Crystal & Space group & Case & Method & Remark & Result \\
\hline
Cs$_{2}$PbCl$_{2}$Br$_{2}$ & I4/mmm & - & DD-r²SCANH & - & calculated bandgap 4.6 eV \\
BaCaRh$_{6}$Ge$_{4}$ & P6/mmm & - & DFT-r2SCAN & - & volume 18 Å³/atom \\
Au$_{4}$In$_{2}$Sb & R-3m & (10-11) slab, 9.3 Å film & OFR2 & doubtful: it includes the strain energy of another functional's geometry & γ$_{surf}$ 0.5 J/m^2 \\
Ti4CoPd & P4/mmm & - & DFT-PBEsol & - & transverse elastic wave velocity in the polycrystal 2.981 km/s; Debye temperature from elastic wave velocities 406.6 K \\
InAlSb$_{2}$ & P3m1 & - & DFT-r2SCAN & - & length of lattice vector a 4.485 Å; c 7.406 Å; crystallographic density D$_{x}$ 4.959 g/cm^3; mean nearest-neighbour distance 2.719 Å; average bond length from Al to its 4 closest atoms 2.711 Å \\
Mg4STe3 & Pmn21 & Sb substituting for Mg (site 3 of 3), 1 in 16 & DFT-HSE06 & - & calculated widest DOS gap near the Fermi level E$_{F}$ 1.198 eV; calculated E$_{LUMO}$ − E$_{HOMO}$ 1.198 eV; total spin magnetic moment of the cell 1 Bohr magnetons; maximum spin magnetic moment on a single atom 0.406 Bohr magnetons \\
Hf$_{2}$Se$_{3}$Te & P3m1 & neutral Hf monovacancy ($\mathrm{V_{Hf}}$) (site 3 of 4), 36-atom cell & rVV10 & - & DOS near E$_{F}$ (about ±0.4 eV) 0.157 states/eV per atom \\
Ti$_{2}$Al & P6$_{3}$/mmc & - & DFT-r2SCAN & - & volume 16 Å³/atom \\
Hg$_{3}$TeSe$_{2}$ & Cmc2$_{1}$ & - & PET-OMAD-S (machine-learned potential) & - & compression modulus 45 GPa \\
SrCu & Pnma & neutral native Sr interstitial ($\mathrm{Sr_{i}}$), 32-atom cell, Sr-rich & DFT-PBEsol & doubtful & energy of formation 2.0 eV \\
RbCrCl$_{3}$ & C2/c & (100) slab, 12.0 Å film & DFT-HSE06 & not the ground state & electron affinity 2.0 eV \\
chalcopyrite CdGeAs2 & I-42d & Re substituting for Ge, 1 in 8 & AM05 & doubtful & total spin magnetic moment of the cell 0.116 Bohr magnetons; maximum spin magnetic moment on a single atom 0.050 Bohr magnetons \\
L12 Ni3Sn & Pm-3m & As substituting for Sn, 1 in 8 & DFT-r2SCAN & - & DOS near E$_{F}$ (about ±0.4 eV) 0.694 states/eV per atom \\
YbF3 & Pnma & (010) surface, 16.9 Å film & SCAN+rVV10 & 4f levels left out & ionisation energy 9.7 eV \\
HfZr$_{2}$SnO$_{8}$ & P-42m & - & MACE-MPA-0 (machine-learned potential) & - & transverse elastic wave velocity in the polycrystal 2.410 km/s; Debye temperature from elastic wave velocities 359.7 K \\
Y$_{3}$PtIn$_{5}$ & P31m & - & HSE12s & - & DOS near E$_{F}$ (about ±0.4 eV) 0.245 states/eV per atom \\
BaPd3Ge & Imma & Si substituting for Ge, 1 in 6 & rev-vdW-DF2 & doubtful: it includes the strain energy of another functional's geometry & ΔE$_{sub}$ -0.3 eV \\
Ta$_{3}$WRu$_{2}$ & - & (101)-oriented film, about 9 Å thick ({310} on the underlying cubic axes) & DFT-r2SCAN & - & calculated bandgap 0.0 eV \\
HfFeRhAl & F-43m & (110) slab, 4.3 Å film & PBEsol+SOC & - & magnetization M 0.3 μB/atom \\
Na$_{6}$OTe$_{2}$ & P-3m1 & (10-10) slab, 11.8 Å film & HSE12s & - & calculated bandgap 2.0 eV \\
Sn$_{3}$Ge$_{2}$S$_{2}$Se$_{8}$ & P-3m1 & substitutional Cl impurity at the S site ($\mathrm{Cl_{S}}$), 1 in 6 & rVV10 & - & length of lattice vector a 3.860 Å; c 29.03 Å; mean dopant-site bond length (CN = 3) 2.853 Å; ΔV$_{atom}$/V$_{atom}$ 0.768 % \\
Si$_{4}$C$_{3}$Sn & R3m & neutral Sn monovacancy ($\mathrm{V_{Sn}}$), 32-atom cell, from the pure elements & DFT-r2SCAN & - & energy of formation 3.5 eV \\
TiRh$_{2}$Al$_{8}$ & Immm & neutral Rh monovacancy ($\mathrm{V_{Rh}}$), 33-atom cell, from the pure elements & DFT (LDA) & doubtful: it includes the strain energy of another functional's geometry & energy of formation 3.6 eV \\
FrCs2NbO4 & I-42m & - & DFT-HSE06 & - & volume 27 Å³/atom \\